Calculated properties

1T-stannic selenide (P-3m1, #164), 2D sheet, 2-layer-thick film / PBEsol+D3(BJ) / conduction band minimum below the vacuum level 5.3 eV; vs measured: SnSe2 (P-3m1): electron affinity 5.18 eV (n-type)
platinum bismuth antimonide (Pt4BiSb7) (R3, #146) / DFT-PBE / DOS within ~0.4 eV of EF 0.235 states/eV per atom / energy of mixing ΔE_mix (reference states: PtBi2 and PtSb2, both in space group Pa-3) 6.685 meV per atom
indium gallium aluminum phosphide (In2Ga2AlP5) (Cm, #8), Mg-on-In substitution (site 1 of 2), substitution level 1/6 / DFT-r2SCAN / lattice parameter a 13.20 Å / length of lattice vector b 3.942 Å / lattice parameter c 9.784 Å / average distance from the impurity site to the 4 nearest atoms 2.503 Å / relative variation of the volume per atom -0.468 %
bismuth arsenide (Bi3As5) (R3m, #160), neutral H in an interstitial position, bismuth-rich, 32 atoms/cell / TPSS (remark: doubtful: it includes the strain energy of another functional's geometry) / energy of formation 1.0 eV